1. Mo1 Nb1 S2 Se2 (No. 8), free-standing 2D crystal, thickness of 2 layers: HSE06+D3(BJ) (remark: doubtful) WF 5.8 eV
2. Al2 Sc1 Si2 (No. 164), (0001) facet, 12.3 Å thick: SCAN+rVV10 WF 4.2 eV
3. B2 Fe5 (No. 65), (100) facet, 7.2 Å thick: SOGGA WF 4.3 eV
4. Hägg carbide (Fe5C2), (001) facet, 4.9 Å thick: r2SCAN (remark: doubtful) WF 4.2 eV
5. Ge2 Mn6 P1 (No. 189), (10-10) facet, 16.4 Å thick: r2SCAN+rVV10 WF 4.3 eV
6. Pt3 Sn4 (No. 12), (110) facet, 8.0 Å thick: r2SCAN WF 4.6 eV
7. Ta2MoPd (P4/mmm), (110) surface, 9.1 Å film: HSE06 WF 4.5 eV
8. ordered Hf0.5Ti0.5NiSi (No. 31), (100) facet, 7.4 Å thick: PBEsol WF 4.4 eV
9. Ga3 Mg4 Pt2 (No. 12), (110) facet, 8.1 Å thick: r2SCAN+D3(BJ)-ATM WF 3.7 eV
10. Ag1 Hf1 Pd2 (No. 123), (110) facet, 9.6 Å thick: PBEsol WF 4.5 eV
11. Cr1 W2 (No. 139), (100) facet, 7.6 Å thick: r2SCAN WF 4.1 eV
12. Pt5Al (P-62m), (10-10) surface, 4.1 Å film: TASK WF 5.1 eV
13. WRh2Cu (I4/mmm), (100) surface, 5.8 Å film: WC WF 4.8 eV
14. Au1 Cu1 Ga1 Sc1 (No. 216), (110) facet, 4.5 Å thick: r2SCAN WF 4.0 eV
15. Co1 Cu1 Sn4 (No. 166), (11-20) facet, 6.6 Å thick: HSE06 WF 4.5 eV
16. Sc2 Si3 (No. 43), (100) facet, 4.5 Å thick: MS1 WF 3.2 eV